Calculated properties

Crystal & Space group & Method & Remark & net magnetization [μB/atom] \\
\hline
NbO6PmTi & P312 & HSE06 & 4f moments left out & 0.0 \\